First-principles data

formula & space group & theory & result \\
\hline
KAgCd2Br6 & C2/c & r2SCAN+rVV10 & avg. Bader vol. (K) 21.0 Å^3; avg. Bader vol. (Ag) 24.3 Å^3; avg. Bader vol. (Cd) 21.3 Å^3; avg. Bader vol. (Br) 39.2 Å^3 \\
La$_{6}$P$_{5}$Se & C2/m, #12 & r2SCAN+rVV10 & shear modulus 47.6 GPa; Young's modulus of elasticity 119 GPa; Poisson coefficient 0.25; volumetric mass density 5.33 g/cm³; bulk modulus 78.7 GPa; universal anisotropy index (5G_V/G$_{R}$ + K$_{V}$/K$_{R}$ − 6) 0.83 \\
GaRh$_{2}$Mg & P4/mmm, #123 & r2SCAN meta-GGA & L* (CIELAB colour) 77; a* value 0.00; b* (CIELAB color) 0.00; metric chroma C*$_{ab}$ 0.00 \\
AlAu$_{2}$Ag$_{2}$ & Cmc2$_{1}$, #36 & r2SCAN meta-GGA & DOS at E$_{F}$ with SOC 0.29 per eV per atom \\